DFT results

Calculations on monoclinic Sr₄ZnCdBi₄ in Cm with GGA-PBEsol yield a bulk modulus B of 30 GPa.
Calculations on rhombohedral YAl₃ in R3̄m with r²SCAN yield a bulk modulus B of 83 GPa.